Computed values

Ru(0001), with a quarter layer of O in hcp hollows (2×2), reaction RuO4 → RuO3* + O*, 1.01 nm² cell by RPBE//r²SCAN+rVV10 (remark: r2SCAN+rVV10 missed its lab check on barriers; its electronic state is in doubt) => energy of the transition state with respect to the separated reactants -1.00 eV
amorphous SiO2 with a surface OH density of 4.1 nm⁻², etch step (*O)3Si(OH) + H2O(g) + H2O(g) → (*O)2Si(OH)2 + *OH + H2O(g) (H2O breaking the Si-O back bond, with a second H2O as the proton's relay), at the Si that starts bonded to O at 1.60, O at 1.63, O at 1.64 and O at 1.64 Å, whose 1.64 Å bond breaks, 1.45 nm² cell by RPBE//r²SCAN+rVV10 (remark: not checked against measurements; one patch of a glass that a learned potential made; one site of one small amorphous model; the surface is metastable, as it has a lower form) => total adsorption energy of the two co-adsorbed reactants (negative for exothermic adsorption) -0.64 eV, energy of the separated products relative to the separated reactants 0.15 eV, reaction energy E_rxn (separated reactants to separated products, best of the sites sampled) -0.79 eV, reaction energy ΔEr (free reactants to adsorbed products, desorption excluded) -0.03 eV